Task: estimate the r2SCAN+rVV10 shifted to the HSE06 gap result for Ge1 Na2 Se4 Th1 in P2/m.
Answer: calculated blueshift of the absorption onset from the bandgap 0.78 eV, direct absorption edge (α = 10 μm⁻¹) 3.01 eV, linear absorption coefficient (direct transitions, 589 nm) 0.00 per μm and theoretical maximum power conversion efficiency of a 0.5 μm thick solar cell from direct absorption 7.5 %

Task: estimate the r2SCAN shifted to the HSE06 gap result for Ba10YBi9O30 in P-1.
Answer: calculated blueshift of the absorption onset from the bandgap 0.39 eV, direct absorption edge (α = 10 μm⁻¹) 1.61 eV, linear absorption coefficient (direct transitions, 589 nm) 34 per μm and theoretical maximum power conversion efficiency of a 0.5 μm thick solar cell from direct absorption 21.4 %